DFT results

When zinc selenide [#194] is calculated with SevenNet-l3i5 (machine-learned potential), the energy relative to the P63mc (form 1) phase is 305.7 meV/atom.